chalcopyrite ZnSnAs2 (I-42d, no. 122) (-2.4% axial strain in the [001] direction) was studied in vdW-DF2, where its ΔE vs. the undeformed cell equals 2.381 meV atom⁻¹ and its uniaxial stress (+ tensile, − compressive) equals -1.069 GPa.
Within DD-r2SCANH, HfSn2S6 (R-3, no. 148) (under 2 GPa) is found to have a computed direct gap Eg,dir of 2.002 eV.
W2NbC2Si (Cm, no. 8) was studied in DFT-PBEsol, where its density of states within about 0.2 eV of the Fermi energy equals 0.529 states/eV per atom, its Voigt–Reuss–Hill shear modulus equals 101.7 GPa, its aggregate Young's modulus Y (VRH) equals 268.6 GPa, its free-carrier plasma energy averaged over all directions equals 3.313 eV, its direction-averaged ρλ equals 14.07 10⁻¹⁶ Ω m² and its Poisson's ratio (Voigt–Reuss–Hill average) equals 0.321.
Within DFT-r2SCAN, Mg6AuAg (I4/mmm, no. 139) is found to have a formation energy of -0.22 eV/atom.
Within optB86b-vdW, ZrTa2W3 (P4/mmm, no. 123) is found to have a formation energy of 0.02 eV/atom.
Within DD-PBE0, GaN (R3m) (+1.6% biaxial strain in the (0001) plane) is found to have a computed direct gap Eg,dir of 2.934 eV. Experimentally, unstrained GaN (P63mc) has a band gap of 3.42 eV (direct).
Within SOGGA, Sn2F3Cl (Cmcm, no. 63) (remark: doubtful: it includes the strain energy of another functional's geometry) is found to have a formation energy of -1.92 eV/atom.
B2 RuSi was studied in DFT-PBEsol, where its V/N equals 12.3 A^3/atom.
Within DFT-PBEsol, InLaTe2 (R3m, no. 160) is found to have a V/N of 35.8 A^3/atom.
Zn6ZrO8 (Fm-3m, no. 225) was studied in DFT-HSE06, where its computed direct gap Eg,dir equals 2.973 eV and its direction-averaged hole mass mh (harmonic mean) equals 0.833 m_e.
Within DFT-HSE06, La2OSeF2 (R-3m, no. 166) is found to have a computed bandgap of 3.73 eV.
L12 TiCo3 (-0.75% (001) biaxial strain) was studied in DFT-PBEsol, where its computed bandgap equals 0.00 eV.
Within DFT-r2SCAN, InGa4AsBi4 (R3m, no. 160) is found to have a formation energy of -0.05 eV/atom.
Within DFT-r2SCAN, K2Ca2AsP (P-4m2) is found to have a formation energy of -0.83 eV/atom.
FrNaCuPo2 (I-4m2) was studied in rev-vdW-DF2, where its computed bandgap equals 0.00 eV.
Within DFT-r2SCAN, ordered GaSe0.5S0.5 (Pmn21, no. 31) is found to have a computed direct gap Eg,dir of 2.122 eV.
MnFeGa2 (Fm-3m, no. 225) (keeping the MnFeAl2 lattice) was studied in DFT-r2SCAN, where its lowest zone-center optical phonon frequency (negative if imaginary) equals 171.6 cm⁻¹.
Tl4PI (R-3m, no. 166) (keeping the Cs4PI lattice) was studied in PET-OMat-S (machine-learned potential), where its lowest zone-center optical phonon frequency (negative if imaginary) equals -82.67 cm⁻¹.
ordered Al0.5Ga1.5Se3 (P1, no. 1) was studied in DFT-PBEsol, where its formation energy equals -0.62 eV/atom.
Within DFT-PBEsol, HfZrCu (P4/nmm) is found to have an ab-plane ρ × λ of 13.88 10⁻¹⁶ Ω m², a Poisson's ratio (Voigt–Reuss–Hill average) of 0.312, a polycrystalline longitudinal elastic wave velocity vl of 4.418 km s⁻¹, a shear sound speed (polycrystalline) of 2.309 km s⁻¹ and a θD from the mean sound velocity of 291.4 K.
Within r2SCAN+D3(BJ)-ATM, ordered Hg0.25Mg0.75Se0.75Te0.25 (P3m1, no. 156) (+2.4% (11-20) biaxial strain) is found to have a V/N of 28.9 A^3/atom.
Within LAK, VRh2Ir (P4/mmm, no. 123) is found to have a density of states within about 0.2 eV of the Fermi energy of 0.506 states/eV per atom and a mean Fermi velocity ⟨vF⟩ of 5.208 10⁵ m/s.
Within MACE-MPA-0 (machine-learned potential), BaMgS2O8 (R-3, no. 148) is found to have a formation energy of -2.26 eV/atom.
Ag2HfBr2Cl4 (C2/m) was studied in HSE06+BSE, where its binding energy E_bind of the lowest momentum-direct exciton equals 1.123 eV, its first bright exciton energy EX equals 2.722 eV and its n_BSE(589 nm) equals 2.112.
SrYAl4 (F-43m, no. 216) was studied in PET-OMAD-S (machine-learned potential), where its formation energy equals -0.37 eV/atom.
Sr2CaAg (P4mm) was studied in SevenNet-0 (machine-learned potential), where its formation energy equals -0.16 eV/atom.
VSe2 (R3m, no. 160) was studied in r2SCAN+D3(BJ), where its net magnetic moment μ equals 0.33 μB per atom.
Within DFT-r2SCAN, TaNb4Mo (Cmmm, no. 65) (-1% axial strain in the [100] direction) is found to have a V/N of 17.5 A^3/atom.
Within DFT-HSE06, gamma-Ni2SiO4 (-1.5% (111) biaxial strain) is found to have a lowest zone-center optical phonon frequency (negative if imaginary) of 170.3 cm⁻¹.
Ta3Ti3CN2 (P3m1, no. 156) was studied in PET-OMAD-S (machine-learned potential), where its V/N equals 12.7 A^3/atom.
Ga2GeTe (I-42d, no. 122) (+2% (001) biaxial strain) was studied in PET-OMat-S (machine-learned potential), where its V/N equals 28.4 A^3/atom.
PtCu2Al2 (Cm, no. 8) was studied in EAM (force field), where its bulk modulus K equals 122 GPa.